Computed values

formula, space group, case, functional, remark, Seebeck coefficient S at T = 600 K and doping concentration 1e+18 cm⁻³ [μV K⁻¹], Seebeck coefficient S at T = 600 K and doping concentration 1e+19 cm⁻³ [μV K⁻¹], Seebeck coefficient S at T = 600 K and doping concentration 1e+20 cm⁻³ [μV K⁻¹], Seebeck coefficient S at T = 600 K and doping concentration 1e+21 cm⁻³ [μV K⁻¹]
Mo2Sb2O11, R-3m, holes, HSE06+SOC, -, 818, 619, 422, 227
Bi7Ta3O18, C2/m, electrons, r²SCAN+SOC, -, -674, -476, -278, -83
In7Te10, R32, electrons, HSE06, -, -644, -448, -260, -81
orthorhombic strontium vanadium nitride Sr2VN3, "Cmce, orthorhombic", electron transport, HSE06+SOC, -, -593, -396, -208, -67
hexagonal tricalcium silicate (Ca3SiO5), "P63mc, hexagonal", holes, r²SCAN+SOC, -, 733, 534, 335, 124
tetragonal zirconium nickel gallium antimonide Zr2Ni2GaSb, "I-42d, tetragonal", holes, r²SCAN+SOC, "The undoped crystal's own electrons and holes change the coefficient by 10 μV/K or more up to 10¹⁸ per cm³ at 600 K and up to 10²⁰ at 900 K, and the second set's often at heavier doping and lower temperature too. Those values, of which some even have their sign reversed, hang on the gap, and on giving electrons and holes the same relaxation time. HSE06 gives these bands a gap of 0.71 eV", 380, 568, 377, 186
tetragonal Al1 H8 N4 Rb1, "P4/n, tetragonal", holes, r²SCAN+SOC, "The holes are so heavy that they may hop rather than move in bands, which the calculation assumes", 805, 606, 408, 207
Sr3Se2S, Immm, holes, r²SCAN+SOC, -, 611, 414, 226, 92
alpha-magnesium sulfate, -, holes, HSE06+SOC, -, 772, 574, 378, 190
orthorhombic bismuth gallium oxide Bi3GaO6, "Cmc21, orthorhombic", holes, r²SCAN+SOC, -, 807, 609, 412, 223
Ba2TiOF6, Cc, electrons, HSE06+SOC, -, -802, -604, -405, -205
Mg3Nb6O11, P-3m1, holes, r²SCAN+SOC, "The undoped crystal's own electrons and holes change the coefficient by 10 μV/K or more up to 10¹⁹ per cm³ at 600 K and up to 10²⁰ at 900 K, and the second set's often at heavier doping and lower temperature too. Those values, of which some even have their sign reversed, hang on the gap, and on giving electrons and holes the same relaxation time. r2SCAN usually makes a gap too narrow. HSE06 gives these bands a gap of 1.20 eV", -27, 363, 336, 164
triclinic Cs1 S4 Sb2, "P-1, triclinic", electron transport, r²SCAN+SOC, -, -570, -373, -184, -42
Sr3ZnO4, Cmmm, holes, HSE06+SOC, -, 787, 589, 393, 212
monoclinic Ag3 P7 Si1, "P21/m, monoclinic", electron transport, HSE06+SOC, -, -569, -373, -194, -61
monoclinic Ga2 Se2 Te1, "Cc, monoclinic", holes, HSE06+SOC, -, 565, 369, 191, 78
Cs2PtH6, Fm-3m, holes, HSE06+SOC, -, 785, 587, 389, 194
orthorhombic terbium tungsten boride Tb3WB7, "Cmcm, orthorhombic", electron transport, r²SCAN+SOC, "The undoped crystal's own electrons and holes change the coefficient by 10 μV/K or more up to 10²¹ per cm³ at 300 K, up to 10²¹ at 600 K and up to 10²¹ at 900 K, and the second set's often at heavier doping and lower temperature too. Those values hang on the overlap, and on giving electrons and holes the same relaxation time. r2SCAN can close a real gap. In the DFT code and without spin-orbit coupling, HSE06 gives these bands no gap", -1, -1, -6, -39
monoclinic barium silver scandium sulfide BaAgScS3, "P21/m, monoclinic", electron transport, HSE06+SOC, -, -538, -341, -157, -39
cubic rubidium hexabromotellurate, -, holes, HSE06+SOC, -, 731, 532, 333, 128
hexagonal strontium arsenide SrAs, "P-62m, hexagonal", holes, HSE06+SOC, -, 462, 327, 157, 58
CaSeO3, P21/c, electrons, HSE06+SOC, -, -674, -476, -280, -113
orthorhombic silicon disulfide, "Ibam, orthorhombic", electron transport, r²SCAN+SOC, -, -627, -429, -235, -77
Sb2Se2S, R3m, holes, r²SCAN+SOC, "The undoped crystal's own electrons and holes change the coefficient by 10 μV/K or more up to 10¹⁸ per cm³ at 600 K and up to 10¹⁹ at 900 K, and the second set's often at heavier doping and lower temperature too. Those values hang on the gap, and on giving electrons and holes the same relaxation time. r2SCAN usually makes a gap too narrow. HSE06 gives these bands a gap of 0.55 eV", 314, 450, 269, 104